* AlN (aluminum nitride), hafnium-zinc pair (Hf_{Al}–Zn_{Al}), charge -1, spin 1/2, about Cs symmetry, nucleus: Al with 4 N at 1.87 to 1.91 Å, 3.26 Å from the atom with the most spin: DD-PBE0 on HSE06 geometries (remark: the isotropic part lacks core polarization) isotropic component of the aluminum-27 hyperfine interaction 36.5 MHz, ²⁷Al dipolar hyperfine coupling b (A∥ = a_iso + 2b) 1.85 MHz